Calculations on a Co3Al2Si(110) slab (P4/mmm) (3.9 Å slab) with DFT-HSE06 yield a calculated Eg of 0.00 eV. With r2SCAN+SOC, we obtain for a HfZrB4(11-20) slab (P6/mmm) (7.9 Å slab) a DOS within ~0.2 eV of EF of 0.381 states/eV per atom. With r2SCAN+D3(BJ)+SOC, we obtain for antimony incorporated on the phosphorus sublattice (Sb_P) (site 1 of 2) in Al3PAs2 (Pm) (1-in-8 replacement) a calculated maximum bandgap in the neighbourhood of the Fermi energy of 1.587 eV and a calculated E_LUMO − E_HOMO of 1.587 eV. Calculations on Ge substituting for Sn in Mo3SnS6Se2 (P3m1) (1 in 4) with DFT-HSE06 (remark: doubtful: the average over energy may be far from the value at the Fermi level itself, and can even change the other way) yield a DOS within ~0.4 eV of EF of 0.028 states/eV per atom. With DFT-PBEsol, we obtain for TiNbSi4 (C2/m) a calculated Eg of 0.00 eV. Calculations on AgAuB2O4 (C2) with rev-vdW-DF2 yield a hole eff. mass (directional harmonic avg.) of 1.781 m0 and a maximum phonon frequency at Γ (simulation cell) of 1244 cm⁻¹. With DFT-r2SCAN, we obtain for a neutral vacancy on the aluminum sublattice (V_Al) in Ag7Al (P4/mmm) (Ag-rich environment, 32 atoms per supercell) (remark: doubtful) an E_form of 0.58 eV. Calculations on Cs3Rb2AuBiSb (R3m) with DFT-HSE06 yield a calculated Eg of 1.19 eV. With DFT-PBEsol, we obtain for CaHf3N4 (P63/mmc) a DOS within ~0.4 eV of EF of 0.232 states/eV per atom, a Hill shear modulus of 152.8 GPa, a Hill Young's modulus EH of 372.8 GPa, an elastic stiffness c11 of 437.6 GPa, an elastic stiffness c12 of 116.8 GPa and an elastic stiffness c13 of 115.5 GPa. With PBEsol+U, we obtain for V2AgO6 (P-1) a total magnetic moment per atom of 0.11 μ_B/atom. With DFT-PBEsol, we obtain for a neutral argon interstitial (Ar_i) in RbHgBiBr6 (P312) (27-atom supercell, elemental reference states) an E_form of 0.35 eV. With rev-vdW-DF2, we obtain for W4S4TeSe3 (Cm) a conduction-band effective mass of 0.43 m0. Calculations on Al5N2AsSb2 (Imm2) with SevenNet-0 (machine-learned potential) yield a K0 of 73 GPa. Calculations on Cu2Al (P-3m1) with DFT-PBEsol yield a volume of 12.3 Å^3/atom. With DFT-PBEsol, we obtain for a ScZn2(10-10) slab (P63/mmc) (9.0 Å slab) a DOS within ~0.2 eV of EF of 0.910 states/eV per atom. With HSE12, we obtain for LaAgInGa (F-43m) a calculated E_LUMO − E_HOMO of 0.000 eV. With DFT-PBEsol, we obtain for Bi substituting for Nb in rhombohedral KNbO3 (R3m) (1 in 7) a calculated maximum bandgap in the neighbourhood of the Fermi energy of 1.791 eV and a calculated E_LUMO − E_HOMO of 1.791 eV. Calculations on Cd5STe3Se (Cm) with DFT-r2SCAN yield an average bond length from Te to its 6 closest atoms of 3.030 angstrom and an average bond length from Se to its 6 closest atoms of 2.905 angstrom. With r2SCAN+rVV10+SOC, we obtain for a TlAt(001) slab (Fm-3m) (10.5 Å slab) an IP of 4.74 eV. Calculations on a neutral vacancy on the lithium sublattice (V_Li) in Li4NpO5 (I4/m) (30-atom host supercell) with DFT-HSE06 yield a calculated E_LUMO − E_HOMO of 2.276 eV, a net spin magnetic moment per cell of 2 μ_B and a maximum spin magnetic moment on a single atom of 0.950 μ_B. With DFT-PBEsol, we obtain for a neutral C-on-N antisite (site 2 of 2) in Zr8Ge2C3N3 (P-3m1) (48-atom cell) a DOS within ~0.4 eV of EF of 0.279 states/eV per atom. Calculations on Ti4Ru5Al (P4/mmm) with OFR2 (remark: doubtful: it includes the strain energy of another functional's geometry) yield an E_form of -0.79 eV/atom. With DFT-HSE06, we obtain for a Co5Ga4Al(101) slab (P4/mmm) (8.3 Å slab) (remark: doubtful: it includes the strain energy of another functional's geometry) a surface energy per unit area of 1.30 J m-2. With EAM (force field), we obtain for the (110) surface of Ta3Mo8 (C2/m) (8.3 Å film) a surface energy per unit area of 2.60 J m-2. Calculations on MgAu2Sn (Fm-3m) with MVS yield a calculated Eg of 0.00 eV. Calculations on Na2BaSrB2O6 (Cm) with SevenNet-l3i5 (machine-learned potential) yield a K0 of 66 GPa. Calculations on a CaAuSb(10-10) slab (P63mc) (12.1 Å slab) with PET-OMAD-S (machine-learned potential) yield a surface energy per unit area of 0.88 J m-2. With SevenNet-0 (machine-learned potential), we obtain for S substituting for B in YRh4B4 (P42/nmc) (1 in 16) a ΔE_sub of 0.60 eV. Calculations on Ge2TiSiO8 (Pmmm) with DFT-r2SCAN yield an E_form of -2.46 eV/atom. Calculations on Ca2AgCu2 (C2/c) with MACE-MPA-0 (machine-learned potential) yield an E_form of -0.19 eV/atom. With r2SCAN+SOC, we obtain for W2TiMoSi4 (Pmm2) a DOS within ~0.4 eV of EF of 0.460 states/eV per atom. With vdW-DF2, we obtain for a (110) film of WIr2Ga (about 10 Å thick) a DOS within ~0.2 eV of EF of 0.665 states/eV per atom.